Computed values

With DFT-HSE06, we obtain for a (100)-oriented surface of Ti2TaMo6 (space group C2/m) (t_film = 7.7 Å) (remark: doubtful: it includes the strain energy of another functional's geometry) a surface energy of 3.07 J/m2.
Calculations on the (010) surface of NiIn2 (space group Fddd) (9.4 Å film) with BEEF-vdW (remark: doubtful: it includes the strain energy of another functional's geometry) yield a surface energy of 0.72 J/m2.